DFT results

Hf₄AuZn in P4/mmm by DFT (r2SCAN) → avg. Bader charge (Au) -1.52 e, avg. Bader charge (Zn) -1.16 e